First-principles data

Q: What does r2SCAN molecular dynamics give for the recoil ejection of Hf(OH) from the surface of amorphous HfO2 with 6.7 OH per nm² (kick along the outward normal to the group Hf(OH) as a whole, which has 6 Hf-O bonds to the surface and whose Hf lies 2.22 Å below the highest atom, 1.19 nm² cell at 0 K, one trajectory after a recoil of 14.71 eV, the departing fragment being the kicked atoms with any ligands that hung on them, less any that have broken away) (remark: may be off, as the trajectory didn't conserve energy well; a learned potential made the glass)?
A: The kinetic energy of the departing fragment along the surface normal at t = 14.8 fs is 12.68 eV, the kinetic energy of the departing fragment along the surface normal at t = 28.3 fs is 10.23 eV, the kinetic energy of the departing fragment along the surface normal at t = 46.3 fs is 7.66 eV, the kinetic energy of the departing fragment along the surface normal at t = 64.3 fs is 6.72 eV, the kinetic energy of the departing fragment along the surface normal at t = 85.3 fs is 5.13 eV and the kinetic energy of the departing fragment along the surface normal at t = 112.3 fs is 2.32 eV.

Task: estimate the r2SCAN molecular dynamics result for the recoil ejection of ZrF from the surface of fluorinated m-ZrO2(001), 7.5 F nm⁻² in bridging sites (ZrF (bridging ligands included) given a 12.28 eV kick normal to and out of the surface, 4 Zr-O, 1 Zr-F and 1 F-Zr bonds to the surface, Zr lying 1.14 Å below the top atom, 1.07 nm² lateral cell, 0 K, one MD run, desorbing fragment = kicked atoms with retained ligands, minus any that broke loose) (remark: may be off, as the trajectory didn't conserve energy well).
Answer: kinetic energy of the departing fragment along the surface normal at t = 149.72 fs 0.37 eV and kinetic energy of the departing fragment along the surface normal at t = 212.71 fs 0.30 eV